First-principles data

r2SCAN predicts that interstitial O in a TiN(001)/m-HfO2(010)/TiN(001) stack with an excess of 3.7 O per nm² (embedded 2.3 Å in the electrode at interface 1, 9.4×10¹³ cm⁻²) (remark: one site in one model; the defect moves or rebonds away from this site; not checked against measurements) has a defect formation energy, E_F set by the metal electrode, μ from the total energy of the O2 molecule of 0.92 eV.